{"formula": "NiPd", "sg": "P-6m2", "xc": "PBEsol", "remark": "doubtful", "mean magnitude of the group velocity on the Fermi surface [10⁵ m/s]": 2.024}
{"formula": "aluminium nitride (AlN)", "sg": "F-43m", "experiment": "AlN (wurtzite, P63mc): bulk modulus 210 GPa (300 K)", "xc": "LDA", "bulk elastic modulus [GPa]": 203}
{"formula": "PtAg3", "sg": "Pm-3m", "case": "+2.25% equibiaxial strain in (001)", "xc": "EAM (force field)", "strain energy [meV atom⁻¹]": 5.244, "direction-averaged in-plane stress σ_ip (positive for tension) [GPa]": 2.146}
{"formula": "Pb2CGe", "sg": "Cm", "xc": "PET-MAD-S 1.6 (machine-learned potential)", "lowest zone-center optical phonon frequency (negative if imaginary) [1/cm]": 34.34}